single Ti-for-Co substitution 3.8 Å under the terminating Si plane of CoSi₂(111)
functional: BEEF-vdW on rescaled rev-vdW-DF2 geometries
remark: the same calculation in rev-vdW-DF2 missed its lab check on pure metals; the thin clean slab is slightly more stable with its upper planes slid; metastable, as the impurity lies lower away from the site
substitution energy of Ti for Co relative to solid Ti and ferromagnetic bulk Co: 1.54 eV

bare GaN(10-10), Si atom (in ClH2Si; bonded to 2 H and Cl, and to N of the surface) of reacted SiH2Cl2 (split into ClH2Si (on Ga and N) and Cl (on Ga)), coverage 1.01 per nm²
functional: r²SCAN ΔSCF on r²SCAN+rVV10 geometries
remark: its lab check passed, but had no case like this; other products may be lower
Si 2p3/2 XPS binding energy referred to the vacuum level of the surface before adsorption and calibrated to a single measured peak: 106.80 eV

Pca2_1 HfO₂ (011) slab in vacuum (8 cation layers), c as the polar axis, uptake of 4 H₂O per surface plus transfer of 1 H⁺ from the positive to the negative surface, cell area 37 Å²
functional: LDA on r²SCAN+rVV10 geometries
remark: not checked against measurements
specific surface energy (mean of both faces, relative to the crystal and free H2O at 0 K): -1.0 J m⁻²
excess energy over the bulk monoclinic (P21/c) polymorph and free H₂O molecules at 0 K: -244.0 meV per cation
energy of the parent bulk crystal relative to the bulk monoclinic (P21/c) phase: 48.6 meV per cation

Br⁻ + CO⁺ ion-pair channel of gas-phase COBr under electron impact
functional: PBE0-D3(BJ)//ωB97X-D3(BJ)
remark: not checked against measurements
thermodynamic threshold (T = 0 K): 10.93 eV

surface reaction CHCH(C)O_ads → CHCHO_ads + C_ads over Rh(211)
functional: optB88-vdW//rev-vdW-DF2
remark: not checked against measurements
ΔE of reaction with adsorbates at infinite separation: -0.89 eV

bare TiN(100) surface, ordered monolayer of the phosphonic acid C11H25O3P (R-PO(OH)2 → RPO3H* + ½ H2, R = undecyl), molecular coverage 4.48 nm⁻², 2 per periodic cell
functional: r²SCAN+rVV10 on rev-vdW-DF2 geometries
remark: not checked against measurements
monolayer formation energy per molecule from the uncoated substrate and the vapor (negative values favorable): -4.29 eV
surface work function prior to functionalisation: 2.78 eV

gaseous AlCl2(OH), name: dichloro(hydroxo)aluminium
functional: ωB97M-V//ωB97X-D3(BJ)
remark: not checked against measurements
vertical ionization potential: 11.90 eV
adiabatic ionisation energy: 11.20 eV
adiabatic electron affinity E_ea: 0.80 eV
anion vertical electron detachment energy (VEDE): 2.08 eV

non-crystalline In–Ga–Zn oxide with [In]:[Ga]:[Zn] = 10:1:1, In atom (neighbours O at 2.12, 2.15, 2.21, 2.27, 2.29 and 2.38 Å; nearest metal In at 3.39 Å; 5.1 Å from the defect) at an O vacancy (charge +1; the missing O was bonded to 2 Ga and 1 Zn; nearest metals Ga at 1.8 Å, Ga at 1.9 Å, Zn at 2.1 Å, Ga at 3.2 Å and In at 3.5 Å)
functional: HSE06 on r²SCAN geometries
remark: not checked against measurements; a learned potential made the glass; it may ionize in a larger cell; this method's Ga and In couplings were 30 to 70% too small in two measured radicals; the isotropic part lacks core polarization; this form is never the stable one in HSE06
¹¹⁵In Fermi contact hyperfine coupling: 112 MHz
principal ¹¹⁵In hyperfine coupling constant of least magnitude: 111 MHz
A_mid(¹¹⁵In) (hyperfine principal value of intermediate magnitude): 111 MHz
largest-magnitude eigenvalue of the In-115 hyperfine matrix: 115 MHz

isolated Cu atom on Ir(111) precovered with 1/4 monolayer of O
functional: RPBE
remark: the same calculation in r2SCAN+rVV10 missed its lab check on metal adatoms; the added element's arrangement is assumed
energy of adsorption from the free atom (negative for stable adsorption): -2.383 eV

a single Mg adatom on Si(111), with one CH3 on each top Si atom
functional: r²SCAN+rVV10
remark: this method missed its lab check on barriers
ΔE_hop, easy direction: 0.003 eV

clean GaAs(001)-c(4×4)β surface, reaction H2(g) → H* + H* (dissociative adsorption) at the two atoms of one dimer (bare As and bare As), middle dimer of the dimer group, 1.28 nm² slab cell
functional: RPBE//r²SCAN+rVV10
remark: r2SCAN+rVV10 missed its lab check on barriers; other bonds change too
reverse barrier: 0.86 eV

amorphous Ga-Zn mixed oxide with a molar Ga-to-Zn ratio of 1:1, O atom (bonded to 3 Ga and 1 Zn at 1.81 to 2.32 Å), defect-free, melt-quenched sample 1
functional: r2SCAN meta-GGA
remark: such values missed their lab check; a learned potential made the glass
NQCC C_Q for ¹⁷O: -3.13 MHz
η_Q: 0.43

isolated neutral Ca–Cd atom pair, stationary Cd atom bombarded by Ca at the stated lab energy, classical treatment, repulsive wall only, lowest state found
functional: scalar-relativistic r²SCAN
remark: not checked against measurements
stopping cross section due to elastic nuclear collisions at 136 eV: 227 eV Å²
stopping cross section due to elastic nuclear collisions at 407 eV: 405 eV Å²
stopping cross section due to elastic nuclear collisions at 1357 eV: 726 eV Å²
stopping cross section due to elastic nuclear collisions at 4070 eV: 1090 eV Å²

β-Si₃N₄(101̄0) surface terminated with 4.5 NH₂ and 4.5 NH per nm², band of the bend of NH bonded to two Si (mixed with the antisymmetric Si-N stretch of NH bonded to two Si; 6 modes per cell), cell area 1.3 nm²
functional: r²SCAN+rVV10
remark: not checked against measurements
out-of-plane IR intensity per cell: 3.2 km/mol

elementary step HCO* + * → CO* + H* on Mo(111)
functional: harmonic transition-state theory on RPBE//rev-vdW-DF2
log10 k_fwd (s⁻¹) at 200 °C: 12.7
log10 k_fwd (s⁻¹) at 300 °C: 12.8
log10 k_fwd (s⁻¹) at 400 °C: 12.8
log10(k_rev/s⁻¹) at 300 °C, per site at unit coverages: 6.8

m-zirconia, substitutional C on the O site, charge -1, spin 1/2, on the O site with 4 Zr at a mean 2.21 Å, about C1 symmetry, nucleus: Zr with 6 O at 2.07 to 2.32 Å and 1 C at 2.19 Å, 2.19 Å from the atom with the most spin
functional: r²SCAN on HSE06 geometries
remark: this charge is never the stable one
quadrupolar coupling constant of ⁹¹Zr: -25.7 MHz
spin density integrated over the atom's Voronoi cell: 0.023 electrons

an interstitial N2 molecule in amorphous In-Zn oxide (In:Zn = 2:1), at a site beside a void where it rests at charge 0 as an N2 molecule, with N bonded to Zn at 2.32 Å, and N bonded to no metal, Fermi level at the conduction band minimum, against N2 gas
functional: DD-PBE0
remark: a learned potential made the glass; not checked against measurements; without dispersion; one site in one model
energy required to form the defect in charge state 0: 1.45 eV

fluorinated wz-ZnO(101̄0), 11.9 F nm⁻², reaction Zn* + 2 F* + 2 Htfac(g) → Zn vacancy + Zn(tfac)2(g) + 2 HF(g) (tfac = trifluoroacetylacetonate) at a top Zn atom (originally bonded to 4 F and 1 O), 1.34 nm² surface cell
functional: ωB97M-V//r²SCAN+rVV10
remark: r2SCAN+rVV10 missed its lab check on which materials etch; the surface is metastable, as it has a lower form
overall reaction energy per atom removed: 1.44 eV

amorphous SiO₂ with 4.1 OH/nm², H2O adsorbed on a full inhibitor layer of 1,2,4-triazole (bound by triazole + OH* → C2H2N3* + H2O; 3.4 per nm²), 1.45 nm² supercell
functional: transition-state theory on r²SCAN+rVV10
remark: this method missed its lab check on layers' densities and losses; one patch of a glass that a learned potential made; the slab has a lower form
E_a(molecular desorption, 250 °C) in the Arrhenius rate law: 0.60 eV
log10 of the frequency factor for molecular desorption in s⁻¹ at 250 °C: 17.1
log10 k_des (k_des in s⁻¹) for desorption of the intact molecule at 150 °C: 10.0
log10 k_des (k_des in s⁻¹) for desorption of the intact molecule at 250 °C: 11.4
log10 k_des (k_des in s⁻¹) for desorption of the intact molecule at 350 °C: 12.3
log10 k_des (k_des in s⁻¹) for desorption of the intact molecule at 450 °C: 12.9

gas-phase reaction [InCl2(NMe2)]2 → 2 InCl2(NMe2)
functional: r²SCAN-D4//PBE0-D3(BJ)
remark: not checked against measurements
dissociation enthalpy ΔH at 298 K: 245.5 kJ mol⁻¹

polar orthorhombic (Pca21) HfO2 with Er on 6.25% of the cation sites and compensating vacancies on 1.56% of the O sites, (111) film at -2% biaxial strain, one quasi-random Hf30Er2O63 cell
functional: r²SCAN+rVV10
V per cation: 32.72 Å^3
average anion off-centring along the polar direction, relative to the fluorite sites: 0.282 Å
half the trace of the in-plane stress tensor (tensile positive): -8.3 GPa

Si adatom on the mixed Al/Co-terminated CoAl(110) surface, Si at 1.5 at./nm², strongest binding site
functional: rev-vdW-DF2
remark: this method missed its lab check on pure metals; metastable, as a structure with a displaced host atom lies lower
adsorption energy (Si taken from solid Si, negative if exothermic): -0.47 eV

organosilica glass (SiCOH) with Si:CH3 = 3:1 (model composition Si₃₀C₁₀O₅₅H₃₀), one Ne atom, at the bottleneck of one cell, in a ring of 13 Si and 13 O atoms, centered 1.55 Å from the nearest atom of the unperturbed glass, shortest contact Ne–H 2.25 Å
functional: r²SCAN on r²SCAN+rVV10 geometries
remark: not checked against measurements; the glass is a bond-switching model
gas permeation barrier, taken as the maximum insertion energy along the easiest path through the glass with respect to the free gas: 0.24 eV
activation energy for diffusion, from the most stable site to the top of the easiest path through the glass: 0.30 eV

indium gallium zinc oxide (R3m), substitutional vanadium on the Zn site, ordered approximant, net defect charge +3 e
functional: PBEsol (partly with r²SCAN force constants) + T-matrix
remark: not checked against measurements; the defect's scattering is probably a little low; a weak resonance can come from the cell's size; the real, disordered material conducts heat much less well
resonance frequency for phonon scattering: 2.1 THz

uncovered TiN(100) vs. amorphous Si₃N₄ functionalized with NH₂ at 4.3/nm² and NH at 4.3/nm², initial uptake of bis(cyclopentadienyl)ruthenium after the inhibitor acetylacetone (enol) (100 Pa; a full layer wherever it stays), precursor partial pressure 10 Pa
functional: transition-state theory on r²SCAN+rVV10 (no better than guessing on published processes)
remark: this method missed its lab check on sticking probabilities; first steps on ideal surfaces, not a film's selectivity; one patch of a glass that a learned potential made; the slab has a lower form; this approach missed its lab check on selectivity; uptake on TiN(100) may be too low
log₁₀(r(TiN(100))/r(Si₃N₄)), T = 150 °C: -36.4
log₁₀(r(TiN(100))/r(Si₃N₄)), T = 250 °C: -29.3
log₁₀(r(TiN(100))/r(Si₃N₄)), T = 350 °C: -24.4

the gas-phase ion-pair formation e⁻ + SbO(OH)2 → SbO(OH)⁺ + OH⁻ + e⁻
functional: B2GP-PLYP-D3(BJ)//ωB97X-D3(BJ)
remark: not checked against measurements
thermodynamic threshold (T = 0 K): 9.84 eV

antipolar Hf₀.₅Zr₀.₅O₂ (orthorhombic, Pbca, No. 61) with cation-site occupancies of 3.12% Y and 3.12% Ga and a compensating O-site vacancy fraction of 1.56%, cell and ions relaxed to zero stress, single Hf₁₅Zr₁₅YGaO₆₃ SQS cell
functional: r²SCAN+rVV10
V per cation: 33.35 Å^3

amorphous In-Ga oxide (In:Ga = 3:1), O atom (bonded to 1 In and 2 Ga; 3.00 Å from the defect) at an O vacancy holding one H (charge -1; as H on metal; the missing O was bonded to 1 In and 2 Ga; nearest metals Ga at 1.7 Å, Ga at 1.9 Å, In at 2.0 Å, In at 3.2 Å and Ga at 3.2 Å)
functional: r2SCAN meta-GGA
remark: not checked against measurements; a learned potential made the glass; it may ionize in a larger cell; metals trap two of the electrons, and in HSE06 such forms are almost never as stable as charge +1; without the cell's charged background, about 0.2 eV higher per unit of positive charge; with the core hole its sign may differ
O 1s XPS binding energy shift (initial-state approximation) referenced to the mean of all O sites in the defect-free film: -0.23 eV
change in the atom's initial-state O 1s binding energy on introducing the defect: -0.10 eV

gaseous MgH(OMe), name: hydrido(methoxo)magnesium
functional: CCSD(T)//ωB97X-D3(BJ)
remark: not checked against measurements
vertical ionization potential: 9.77 eV
adiabatic ionisation energy: 9.30 eV
adiabatic electron affinity E_ea: 0.18 eV
anion vertical electron detachment energy (VEDE): 0.75 eV

CH₃* dissociation to CH₂* + H* on the NiAl(110) surface exposing both Al and Ni
functional: r²SCAN+rVV10//rev-vdW-DF2
remark: not checked against measurements
ΔE of reaction with adsorbates at infinite separation: 0.36 eV

Al-doped monoclinic HfO₂ (P21/c) with Al on 6.25% of cation sites and charge-compensating vacancies on 1.56% of O sites, cell and ions relaxed to zero stress, single Hf₃₀Al₂O₆₃ SQS cell
functional: r2SCAN meta-GGA
remark: not checked against measurements
calculated energy gap (counting any defect levels): 4.6 eV

gas-phase reaction CoCp(CO)(OH2) → CoCp(OH2) + CO
functional: r²SCAN-D4//PBE0-D3(BJ)
remark: this method missed its lab check; a ground state's spin is unsure
bond dissociation enthalpy at 298 K: 188.7 kJ mol⁻¹